Crystal; Symmetry; System; Theory; Remark; Result
GePSe3; C2/m; on the lattice of SnPSe3; WC; -; m_e* 0.22 mₑ
aluminum iodide; -; sheet, biaxial in-plane strain ε = +3%; r²SCAN; -; "strain-induced change in total energy 11.06 meV atom⁻¹; average in-plane stress (tensile positive) 1.061 N/m"
TiVO4; P2_1/c; -2.4% uniaxial deformation along [100]; PBE; -; calculated E_g 0.0 eV
Ni3PtSi4; Pm; +2.4% uniaxial deformation along [001]; PET-OMAD-S (machine-learned potential); -; cell volume per atom 13 Å³ per atom
Sn2Mo2S7Se; P3m1; +0.5% uniaxial strain along [11-20]; LDA; -; "density of states within about 0.4 eV of the Fermi energy 0.196 states/eV per atom; strain-induced change in total energy 0.191 meV atom⁻¹; uniaxial stress (+ tensile, − compressive) 0.737 GPa"
BaSrIrO4; I4mm; (001) in-plane biaxial strain of +2.4%; MACE-MPA-0 (machine-learned potential); -; cell volume per atom 16 Å³ per atom
LaAgO2; R-3m; -; LDA; -; cell volume per atom 19 Å³ per atom
MgSn4S3Se2; Cm; -; SevenNet-0 (machine-learned potential); -; "G_VRH 18.46 GPa; Young's modulus E in the Hill approximation 48.66 GPa; ν_VRH 0.318; speed of sound (longitudinal, polycrystalline) 3.723 km/s; S-wave velocity of the polycrystalline material 1.923 km/s; Debye temperature (elastic) 219.0 K"
Zn2STe; P-4m2; (001) in-plane biaxial strain of -1%; PBE; -; "a-axis length 4.080 Å; cell length c 5.862 Å; volumetric mass density 4.941 g cm⁻³; ⟨d_NN⟩ 2.464 Å; distance from zinc to the closest atom in its first coordination shell 2.413 Å; largest Zn–ligand distance in the first coordination shell 2.620 Å"
tetragonal perovskite potassium niobate; -; +2% uniaxial deformation along [100]; PBE; -; calculated E_g^dir 2.233 eV
W3MoSe8; Pmm2; +3.6% uniaxial deformation along [010]; PBE+D3(BJ); doubtful; m_e* 0.75 mₑ
Cu2InGaSe4; I-42m; +1.5% uniaxial deformation along [001]; AM05; -; "strain-induced change in total energy 0.631 meV atom⁻¹; uniaxial stress (+ tensile, − compressive) 0.592 GPa"